First-principles data

compound  space group  case  method  remark  WF [eV]
AuPt2Te3  P-3m1, No. 164  (0001) facet, 15.3 Å film  GGA-PBEsol  -  4.8
Hf2TiSe2Te4  -  Bi substituting for Te (next to 3 Hf) in a sheet, 1 in 12  HSE  -  5.1
PdCoY4  C2/c, No. 15  (010) facet, 13.1 Å film  r²SCAN  -  3.0
SnTe5  P2/m, No. 10  (100) facet, 16.4 Å film  r2SCAN+D3(BJ)-ATM  -  5.2
Zn2CuTi3  P4/mmm, No. 123  (110) facet, 3.9 Å film  HSE  -  3.7
CoFe4Mn2  R3m, No. 160  (11-20) facet, 6.1 Å film  GGA-PBEsol  doubtful  4.2
RhRuHf2  P4/mmm, No. 123  (110) facet, 6.8 Å film  BLYP  -  3.6
BiNa2Cs  Fm-3m, No. 225  (110) facet, 8.6 Å film  GGA-PBEsol  -  2.9
NbRu3Ni2Al4  Amm2  (010) surface, 8.4 Å film  HSE  -  4.9
In2Ni2Mg3  R-3m, No. 166  (0001) facet, 13.9 Å film  DFT-LDA  -  2.8
Ga2ZnPdLa  I-4m2, No. 119  (100) facet, 6.5 Å film  r2SCAN+SOC  -  3.7
Zn2Ni3Ti  P-3m1, No. 164  (10-10) facet, 10.6 Å film  HISS  -  3.9
Zn3Mo  Pm-3m, No. 221  (111) facet, 11.0 Å film  rev-vdW-DF2  -  4.7
InIr2U2  P4/mbm, No. 127  (100) facet, 11.4 Å film  HSE  doubtful  3.2
Co2SrGeN  Cmcm, No. 63  (100) facet, 3.9 Å film  GGA-PBEsol  -  3.3
Sc2SiSe  R-3m, No. 166  (11-20) facet, 11.3 Å film  MS-B86bl  -  3.8
Ga2Co4Ca3  C2/m, No. 12  (010) facet, 8.2 Å film  GGA-PBEsol  -  3.5
SnTaTi  I4/mmm, No. 139  (001) facet, 21.9 Å film  r2SCAN+SOC  -  4.1
Sn4ZnRh2  R-3m, No. 166  (10-11) facet, 11.1 Å film  HSE  -  4.5
Mg4IrPtIn2  P-6m2  (11-20) surface, 11.5 Å film  HSE12  -  4.2
Ti5In4Al  P4/mmm  (101) surface, 5.8 Å film  GGA-PBEsol  -  3.8
PdFeP  P4/nmm, No. 129  (100) facet, 10.8 Å film  HSE  -  4.9
Ru3Sc4Si  P4/mmm, No. 123  (110) facet, 9.1 Å film  HSE  -  4.1
Bi2Ni  Pa-3, No. 205  (110) facet, 9.2 Å film  HSE  -  4.1
SnTa2Se4  Imm2, No. 44  (100) facet, 5.1 Å film  vdW-DF2  -  4.7
GaZn2Au  P4/mmm, No. 123  (110) facet, 4.9 Å film  GGA-PBEsol  -  4.5
Si3C2Ge  Pmn21  (100) surface, 4.7 Å film  HSE  doubtful: this k-mesh is coarse for a metal  4.8
Rh4Sc  I4/m, No. 87  (110) facet, 12.9 Å film  DFT-LDA  -  5.1
WMg3N3  Cmcm, No. 63  (001) facet, 11.1 Å film  vdW-DF-cx  -  3.1
Al2PdLa2  C2/m, No. 12  (001) facet, 9.2 Å film  GGA-PBEsol  doubtful: the cells may differ in a second way, such as a distortion that only some of them made, so their differences needn't come from the stated change  3.0
Al4CoRhRu2  R3m, No. 160  (11-20) facet, 6.2 Å film  r2SCAN-L  -  4.6
Fe8N  -  (101) film, about 8 Å thick  HSE  -  4.5